When ordered GaSb0.25P0.75 (P6_3mc) is calculated with GFN1-xTB (tight binding), the volume is 24 Å³ per atom.